DFT results

DFT (r2SCAN) run on (10-10) TiNb3Ru6Al2 surface (space group #164), 7.5 Å thick finished: work function = 3.96 eV
DFT (PBEsol) run on Hf2CN (space group P-3m1), (10-10) surface, 8.2 Å film finished: work function = 3.44 eV
DFT (PBE) run on (1 0 0) BaIn4 surface (space group #139), 7.4 Å thick finished: work function = 3.87 eV
DFT (PBEsol) run on LiAg, slab model of the (001) surface, around 9 angstroms thick, outermost silver swapped out for cadmium finished: work function = 3.43 eV